{"compound": "HfN₃NbTa", "space_group": "P2₁/m, No. 11", "method": "GGA-PBEsol", "minimum first-shell distance around Ta [Å]": 2.134, "longest Ta bond length in the first coordination shell [Å]": 2.257}
{"compound": "Ta4Nb4As3P5", "space_group": "Pm", "method": "GGA-PBE", "minimum first-shell distance around Ta [Å]": 2.515, "longest Ta bond length in the first coordination shell [Å]": 2.637}
{"compound": "Nb₂O₁₀TaV", "space_group": "Pm, No. 6", "method": "GGA-PBEsol", "minimum first-shell distance around Ta [Å]": 1.858, "longest Ta bond length in the first coordination shell [Å]": 2.177}
{"compound": "TaNb3N4", "space_group": "Pm", "system": "-0.5% uniaxial strain along [010]", "method": "GGA-PBE", "remark": "doubtful: the cell may not be fully relaxed", "minimum first-shell distance around Ta [Å]": 2.096, "longest Ta bond length in the first coordination shell [Å]": 2.126}
{"compound": "ordered AlTa₀.₅Nb₀.₅O₄", "space_group": "Cm, No. 8", "method": "GGA-PBEsol", "minimum first-shell distance around Ta [Å]": 1.809, "longest Ta bond length in the first coordination shell [Å]": 2.264}
{"compound": "TaNb2N3", "space_group": "Cm", "method": "GGA-PBEsol", "minimum first-shell distance around Ta [Å]": 2.203, "longest Ta bond length in the first coordination shell [Å]": 2.215}
{"compound": "TaNb3P4", "space_group": "C2", "method": "GGA-PBEsol", "minimum first-shell distance around Ta [Å]": 2.520, "longest Ta bond length in the first coordination shell [Å]": 2.522}
{"compound": "TaNbO5", "space_group": "Cm", "method": "r²SCAN", "minimum first-shell distance around Ta [Å]": 1.833, "longest Ta bond length in the first coordination shell [Å]": 2.089}
{"compound": "N₇Nb₄Ta₃", "space_group": "C2/m, No. 12", "method": "GGA-PBEsol", "minimum first-shell distance around Ta [Å]": 2.149, "longest Ta bond length in the first coordination shell [Å]": 2.181}
{"compound": "NdO₄Ta", "space_group": "P2/c, No. 13", "method": "GGA-PBEsol", "minimum first-shell distance around Ta [Å]": 1.884, "longest Ta bond length in the first coordination shell [Å]": 2.166}
{"compound": "AlTaO4", "space_group": "C2/m", "method": "GGA-PBE", "minimum first-shell distance around Ta [Å]": 1.822, "longest Ta bond length in the first coordination shell [Å]": 2.293}
{"compound": "TaWTiN3", "space_group": "Cm", "method": "GGA-PBE", "minimum first-shell distance around Ta [Å]": 2.172, "longest Ta bond length in the first coordination shell [Å]": 2.216}
{"compound": "C₃Ta₂Zr", "space_group": "C2/m, No. 12", "method": "GGA-PBEsol", "minimum first-shell distance around Ta [Å]": 2.210, "longest Ta bond length in the first coordination shell [Å]": 2.264}